compound  symmetry  case  method  remark  ΔH_f [eV atom⁻¹]  expt.
ZnCd2MgS4  Cm, No. 8  -  PET-OMAD-S+D3(BJ) (machine-learned potential)  -  -0.91  -
orthorhombic MgGeN2  Pna21  -  r2SCAN+D3(BJ)-ATM  -  -0.78  -
TaPb2FeO6  Fm-3m, No. 225  -  BLYP  -  -1.93  -
Y3NbO7  Cmcm  -  PBE  -  -3.34  -
ZrHfCa2S6  R3, No. 146  -  r²SCAN  doubtful: it includes the strain energy of another functional's geometry  -2.01  -
CaPd2As2  I4/mmm  -  SCAN  doubtful: it includes the strain energy of another functional's geometry  -0.82  -
alpha-SnO  P4/nmm  -  MACE-MPA-0 (machine-learned potential)  doubtful: it includes the strain energy of another functional's geometry  -1.39  formation enthalpy -280.7 kJ/mol, or -1.455 eV/atom (298 K)
Na2S  Fm-3m, No. 225  -  PBE  doubtful: it includes the strain energy of another functional's geometry  -1.06  formation enthalpy -89.8 kcal/mol (291 K)
TaMoS4  Cm  -  PBE+D3(BJ)  -  -1.08  -
HgNa  Cmcm, No. 63  -  rev-vdW-DF2  doubtful: it includes the strain energy of another functional's geometry  -0.26  formation enthalpy -0.239 eV/atom
InB2N3  R-3c, No. 167  sheet, 1L  rev-vdW-DF2  -  -0.52  -
SnGeSi2O8  Imm2, No. 44  -  r²SCAN  -  -2.25  -